Simulation summary

Crystal & Space group & System & Method & Remark & Result \\
\hline
pair of neutral Ru and Te atoms in vacuum & - & lowest electronic state found, positive if the Te end is positive & scalar-relativistic r²SCAN & - & dipole moment (0.8 Å apart) 2.56 D; dipole moment (0.9 Å apart) 1.88 D; dipole moment (1 Å apart) 1.56 D; dipole moment (1.1 Å apart) 0.82 D; dipole moment (1.2 Å apart) 0.91 D; dipole moment (1.3 Å apart) 0.73 D \\
second transition state in the aqueous cleavage of the Si-O bond of Si(OH)F2-OSiH3 (a cluster model of SiO2) by HF with H3PO4 & - & 3 further explicit waters, etchant at 1 mol/L, its parts already together, associative path; at this point: H transfer & ωB97M-V/SMD//B3LYP-D4 & - & Si-O Wiberg bond order (bond to the leaving group) 0.45; intrinsic atomic orbital charge on the central Si 2.02 e; intrinsic atomic orbital charge on the leaving O -0.90 e \\
monoclinic HfO2 & - & W_i center, charge +1, spin 1/2, about C1 symmetry, nucleus: Hf with 7 O at 2.07 to 2.31 Å and 1 W at 2.59 Å, 2.59 Å from the atom with the most spin & r²SCAN on HSE06 geometries & - & net spin on the atom (in its Voronoi cell) 0.011 electrons \\
amorphous In-Zn oxide (In:Zn = 1:5) & - & Zn atom (bonded to 4 O; 2.57 Å from the defect) at interstitial H (charge +1; as a hydroxyl; nearest metals Zn at 2.4 Å, Zn at 2.4 Å, Zn at 2.6 Å, Zn at 2.7 Å and Zn at 2.7 Å) & HSE06 on r²SCAN geometries & such values missed their lab check; a learned potential made the glass & quadrupole coupling C_Q of ⁶⁷Zn -16.4 MHz \\
amorphous In2O3 & - & O atom (bonded to 3 In at 2.05 to 2.15 Å), defect-free, quenched sample 1 & r²SCAN & such values missed their lab check; a learned potential made the glass & quadrupole coupling C_Q of ¹⁷O 5.22 MHz; field-gradient asymmetry η 0.32 \\
gaseous InF3(thf)⁻ & - & doublet, in loosely held pieces, anion of: trifluoro(tetrahydrofuran)indium & ωB97X-D3(BJ) & - & shortest In-F distance 2.024 Å; In-O distance 5.246 Å \\
amorphous mixed oxide of indium, gallium and zinc in the atomic proportions 2:1:2 & - & O atom (bonded to 3 In; to 3 In and 1 Zn without the defect; 2.55 Å from the defect) at an O vacancy holding one H (charge -1; as H on metal; the missing O was bonded to 2 In and 2 Zn; nearest metals In at 2.2 Å, In at 2.2 Å, Zn at 2.5 Å, Zn at 2.9 Å and Zn at 3.0 Å) & r²SCAN & not checked against measurements; a learned potential made the glass; it may ionize in a larger cell; metals trap two of the electrons, and in HSE06 such forms are almost never as stable as charge +1; includes a lasting rearrangement of the glass; without the cell's charged background, about 0.2 eV higher per unit of positive charge; with the core hole its sign may differ & initial-state O 1s binding-energy shift (relative to its element's mean in the defect-free film) -0.44 eV; initial-state O 1s binding-energy shift (relative to the same atom without the defect) -0.53 eV \\
the gas-phase reaction Co(CO)3 → Co(CO)2 + CO & - & - & a collision-limit estimate on ωB97M-V//PBE0-D3(BJ) & not checked against measurements & log10 of an upper bound on the high-pressure rate constant in s⁻¹ (200 °C) 5.4; log10 of an upper bound on the high-pressure rate constant in s⁻¹ (300 °C) 7.4; log10 of an upper bound on the high-pressure rate constant in s⁻¹ (400 °C) 8.9 \\
gaseous CoH2Cl & - & name: chlorodihydridocobalt & binary-encounter-Bethe (BEB) theory on Hartree-Fock orbitals with an ωB97M-V threshold & not checked against measurements; its ionization threshold is unsure; Hartree-Fock's electronic state may differ from DFT's; a ground state's spin is unsure; a species has a lower, rearranged form & electron-impact ionization rate coefficient (Maxwellian electrons, kT = 2 eV) 3.3e-16 m³/s; electron-impact ionization rate coefficient (Maxwellian electrons, kT = 3 eV) 2.4e-15 m³/s; electron-impact ionization rate coefficient (Maxwellian electrons, kT = 5 eV) 1.4e-14 m³/s; electron-impact ionization rate coefficient (Maxwellian electrons, kT = 10 eV) 6.3e-14 m³/s \\
pristine Ru(0001) slab & - & band of the antisymmetric deformation of CH3 bonded to Si (mixed with the antisymmetric deformation of CH3 bonded to Ru and Si; 2 modes per cell) at the reacting site before the step Cl* + SiMe3* → SiMe3Cl (earlier: SiMe3Cl dissociates at its bond to Cl), 1.0 nm² cell & rev-vdW-DF2 & not checked against measurements & infrared intensity (per cell, field normal to the surface) 1.0 km/mol \\
C2H6 adsorbed on Si-terminated ZrSi2(021) (axes c < a < b) & - & - & detailed balance with unit sticking on r²SCAN+rVV10//rev-vdW-DF2 & the same calculation in rev-vdW-DF2 missed its lab check on binding energies & log10 of the desorption rate constant in s⁻¹ (200 °C) 11.9; log10 of the desorption rate constant in s⁻¹ (300 °C) 12.1; log10 of the desorption rate constant in s⁻¹ (400 °C) 12.2 \\
interstitial hydrogen in amorphous indium gallium zinc oxide (In:Ga:Zn = 3:1:1) & - & mean over sites & HISS & a learned potential made the glass; not checked against measurements; only 6 of 32 sites gave a value; a larger cell would probably lower r2SCAN's barrier at most sites & lowest single-hop barrier (charge -1, from H on metal to a hydroxyl) 0.92 eV \\
As1 Pd3 & I-4 & r2SCAN structure & r²SCAN + SOC & - & product ρλ of resistivity and mean free path (constant mean free path, along a) 34.2 ×10⁻¹⁶ Ω m²; product ρλ of resistivity and mean free path (constant mean free path, along c) 16.2 ×10⁻¹⁶ Ω m²; product ρλ of resistivity and mean free path (constant mean free path, from the conductivity's mean over directions) 25.0 ×10⁻¹⁶ Ω m² \\
reaction SiH2Cl2* → SiH2Cl* + Cl* on Si-terminated CoSi2(111) precovered with 6.3 CH2CHCH2 per nm² & - & 1.12 nm² cell & rev-vdW-DF2 & not checked against measurements; the surface itself rearranges; the layer rearranges into a higher form than its reference, and a lower one may exist; the search may have missed a lower arrangement of the layer & reaction energy (each species adsorbed separately) 0.75 eV \\
bare Mo(110) & - & ordered monolayer of the sulfonic acid C18H38O3S (R-SO3H → RSO3* + ½ H2, R = octadecyl), 4.09 molecules per nm², 2 per cell & BEEF-vdW on rev-vdW-DF2 geometries & not checked against measurements & reaction energy per molecule (from the uncoated surface and the gas, negative if favourable) -3.20 eV; work function of the uncoated surface 4.80 eV \\
Sr3Ag2 & R-3 & r2SCAN structure & LAK & - & ballistic conductance per area (across the (0001) plane) 0.274 ×10¹⁵ S/m²; ballistic conductance per area (across the (10-10) plane) 0.223 ×10¹⁵ S/m²; ballistic conductance per area (across the (11-20) plane) 0.225 ×10¹⁵ S/m²; ballistic conductance per area (across the (10-11) plane) 0.238 ×10¹⁵ S/m² \\
Y-doped, O-deficient Pca2_1 Hf0.5Zr0.5O2 with Y on 6.25% of cation sites and O vacancies on 1.56% (charge-compensating) plus 1.56% (uncompensated) of the O sites & - & stress-free, one quasi-random Hf15Zr15Y2O62 cell, uniform polarization reversal through the tetragonal structure & r²SCAN & the same calculation in r2SCAN+rVV10 missed its lab check; real films switch at far lower fields & intrinsic coercive field from the path's steepest slope (forward) 9.6 MV/cm; intrinsic coercive field from the path's steepest slope (backward) 7.0 MV/cm \\
CH3CH(a) → CH3(a) + CH(a) on the Si-terminated (111) surface of TiSi2 with the C54 structure & - & - & rev-vdW-DF2 & not checked against measurements & reaction energy (each species adsorbed separately) -0.10 eV \\
pair of neutral I and Ba atoms in vacuum & - & lowest electronic state found, classical scattering by the repulsive part of the potential, by centre-of-mass energy & scalar-relativistic PBE0 & not checked against measurements & momentum-transfer cross section (at 100 eV) 6.78 Å²; momentum-transfer cross section (at 300 eV) 4.09 Å²; momentum-transfer cross section (at 1000 eV) 2.20 Å²; momentum-transfer cross section (at 3000 eV) 1.15 Å² \\
Si(100)-(2×1):H with one H on each dimer atom & - & etch step (*Si)Si(OH)3 + HF(g) → *SiH + SiF(OH)3(g) (HF breaking the last Si-Si back bond; once the site has reacted with 2 H2O), 1.18 nm² cell & transition-state theory on rev-vdW-DF2//r²SCAN+rVV10 & r2SCAN+rVV10 missed its lab check on barriers & log10 of the rate of crossing the barrier in s⁻¹ (from the gas at 1 Torr, per free site, 25 °C) -12.9; log10 of the rate of crossing the barrier in s⁻¹ (from the gas at 1 Torr, per free site, 250 °C) -6.2; log10 of the rate of crossing the barrier in s⁻¹ (from the gas at 1 Torr, per free site, 600 °C) -2.5; log10 of the rate constant of crossing the barrier in s⁻¹ (from the adsorbed state, 25 °C) -9.6; log10 of the rate constant of crossing the barrier in s⁻¹ (from the adsorbed state, 250 °C) -0.1; log10 of the rate constant of crossing the barrier in s⁻¹ (from the adsorbed state, 600 °C) 5.0 \\
clean (110) surface of tungsten & - & reaction [S]* + MoF6 → F* + [S]MoF5* at a full inhibitor layer of butanethiol (bound by BuSH → C4H9* + S* + ½ H2; 2.7 per nm²), 1.48 nm² cell & optB88-vdW//r²SCAN+rVV10 & not checked against measurements; from a constrained structure, not a true saddle & transition-state energy (relative to the separated reactants) -0.75 eV; activation barrier (from the adsorbed state) 1.33 eV \\
amorphous mixed oxide of indium, gallium and zinc in the atomic proportions 3:2:1 & - & In atom (bonded to 6 O at 2.11 to 2.32 Å), defect-free, quenched sample 2 & r²SCAN & such values missed their lab check, which had only other elements; a learned potential made the glass & quadrupole coupling C_Q of ¹¹⁵In 211 MHz; field-gradient asymmetry η 0.32 \\
Sr-doped polar orthorhombic HfO2 (Pca2₁) with Sr on 6.25% of cation sites and charge-compensating vacancies on 3.12% of O sites & - & (111) film at -2% biaxial strain, one quasi-random Hf30Sr2O62 cell & LDA & not checked against measurements & lattice constant a 5.169 Å; lattice constant b 4.955 Å; lattice constant c 5.027 Å \\
amorphous Al2O3 with 7.2 OH per nm² & - & reaction O-H* + Ru(cymene)(chd) → O-Ru(cymene)(chd·H)* (Ru(cymene)(chd) = (1,3-cyclohexadiene)(p-cymene)ruthenium), 1.11 nm² cell & HSE06-D3(BJ)//r²SCAN+rVV10 & not checked against measurements; one patch of a glass that a learned potential made; the slab has a lower form & reaction energy (from the separated reactants to the adsorbed products) -0.53 eV \\